First-principles data

ZrN (P6_3/mmc), under uniaxial strain of +0.75% in the [11-20] direction
functional: LDA
mean transverse strain ε_trans: -0.166 %

Cs2RbBr3 (I4/mmm)
functional: HSE06@PBE
calculated lowest direct band-gap energy E_dir: 5.301 eV

Sm2Mn4Pt3Al5 (Cmcm)
functional: PBE
E_f: -0.54 eV atom⁻¹

Cu2Mn2AsSb (P4mm)
functional: r²SCAN
remark: not the ground state
density of states N(E) averaged over approximately EF ± 0.2 eV: 0.465 states/eV per atom
DOS spin polarization near EF: -36.07 %
maximum local spin moment: 3.961 Bohr magnetons